Fr2N2Br (C2/m)
functional: r2SCAN+rVV10
theoretical energy gap: 0.00 eV